Computed values

crystal & symmetry & case & functional & remark & result \\
\hline
cubic NbNOF$_6$ (211) surface & I2$_1$3 & - & r²SCAN+rVV10 & perhaps lowered by a distortion & γ$_{surf}$ 0.21 J m⁻² \\
Al2Ti2SnSi2O13 & P312 & temperature: 300 & r2SCAN & - & max. principal κ$_L$ (300 K, BTE, r2SCAN) 16.21 W m-1 K-1; mean κ$_{lat}$ at room temperature with no phonon–isotope scattering (r2SCAN phonon BTE) 14.58 W m-1 K-1; four-phonon scattering fraction for heat-carrying modes at room temperature from the Boltzmann transport equation with r2SCAN 3.0 %; MFP below which phonons contribute 50% of κ$_{lat}$ at room temperature (r²SCAN, BTE) 132.4 nm; κ$_{ph}$,a (300 K, r2SCAN BTE) 16.21 W m-1 K-1; r2SCAN lattice thermal conductivity κ$_L$ in the b direction at room temperature from the phonon Boltzmann equation 16.21 W m-1 K-1 \\
Li3Hg & Pm-3m & - & r2SCAN & - & width of the transparency window above the lowest plasmon 0.11 eV; hyperbolic bandwidth 0.00 eV; chroma 0.0; L* 96; CIE a* 0.00; b* value 0.0 \\
tetragonal tribarium tungstate & I4/m & - & r²SCAN+U & - & ρ 6.90 g cm⁻³; formation energy with respect to competing phases 27 meV per atom \\
Bi2O2ICl & Pmma & - & r²SCAN+rVV10 & - & mean atomic volume 22.9 Å^3/atom \\
orthorhombic Cu$_2$Sc$_2$Si$_3$ & Cmcm & - & r2SCAN & - & r2SCAN electron-phonon resistivity at room temperature in the lowest-resistivity direction, including any SOC correction 22.00 μΩ cm \\
orthorhombic WTaCN & Pmm2 & - & r2SCAN & - & magnetic moment per atom 0.00 Bohr magnetons per atom \\
Mg2TiN2 & P-3m1 & - & r²SCAN+rVV10 & - & compression modulus 130 GPa \\
Sm12Ni27Sb20 & P-6 & - & r²SCAN+rVV10 & 4f moments left out & magnetic moment per atom 0.00 Bohr magnetons per atom \\
orthorhombic Sn$_7$TiO$_{16}$ & Immm & - & r²SCANh & - & heat of formation -2.04 eV/atom \\
orthorhombic germanium monosulfide & Pnma & - & r²SCAN+D4 & - & shear modulus μ 25 GPa; Young modulus 58 GPa \\
rhombohedral Bi$_2$CaO$_4$ & R$\bar{3}$m & - & a learned potential, on a structure that the potential relaxed and DFT didn't & - & MLIP-relaxed volume (no DFT relaxation) 15.74 Å^3/atom; MLFF formation energy E$_{form}$ of the MLFF-optimised structure without DFT re-optimisation -1.544 eV/atom; energy relative to competing phases from a machine-learning potential, on a geometry optimized with the potential but not with DFT 290 meV per atom \\